Task: estimate the LAK on r2SCAN geometries result for a Ga atom (bonded to 4 O at 1.81 to 1.86 Å) (the lower in coupling of 2 such) in low-density amorphous structure of InGaZnO4 at 5.24 grams per cubic centimetre (defect-free, quenched sample 8) (remark: such values missed their lab check; a learned potential made the glass).
Answer: ⁷¹Ga quadrupolar coupling constant C_Q -7.0 MHz

Q: What does DFT (r2SCAN) give for a Ga atom (bonded to 4 O; 3.51 Å from the defect) at an O vacancy (charge +2; the missing O was bonded to 4 Ga; nearest metals Ga at 1.9 Å, Ga at 2.1 Å, Ga at 2.4 Å, Ga at 2.6 Å and Ga at 3.1 Å) in Ga2O3 in the amorphous state (remark: such values missed their lab check; a learned potential made the glass)?
A: The ⁷¹Ga quadrupolar coupling constant C_Q is -15.9 MHz and the η (EFG) is 0.83.

Q: What does DFT (r2SCAN) give for a Ga atom (bonded to 4 O; 2.80 Å from the defect) at interstitial H (charge -1; as a hydroxyl; nearest metals Zn at 2.3 Å, Zn at 2.3 Å, Ga at 2.5 Å, Ga at 2.8 Å and In at 3.0 Å) in amorphous oxide with a metal composition of In:Ga:Zn = 1:1:2 (remark: such values missed their lab check; a learned potential made the glass; metals trap two of the electrons, and in HSE06 such forms are almost never as stable as charge +1)?
A: The ⁷¹Ga quadrupolar coupling constant C_Q is 14.2 MHz and the η (EFG) is 0.34.